Calculated properties

Crystal; Symmetry; System; Method; Shortest Br-N interatomic distance [Å]; Shortest Br-Hf interatomic distance [Å]; d(Br–V_N) with the vacancy at the nearest ideal N site [Å]
cubic HfN; Fm3̄m; diffusion of interstitial bromine, at rest Br takes a site of N and pushes that atom out, at the highest saddle for diffusion in three dimensions, Br next to 4 N and 4 Hf, host N displaced off the lattice sites; r²SCAN; 2.27; 2.32; 1.50